compound  symmetry  functional  remark  G_Hill [GPa]  polycrystalline Young's modulus (Hill) [GPa]  ω_max(Γ) of the simulation cell [cm^-1]  mixing enthalpy with respect to I4/mmm MgPt4Pd4 and I4/mmm MgPt4Ni4 [meV atom⁻¹]  ν_H  longitudinal wave speed c_L in a polycrystal [km s⁻¹]
MgPt4Ni2Pd2  Imm2  r²SCAN  doubtful  77.20  203.8  321.2  6.483  0.320  4.471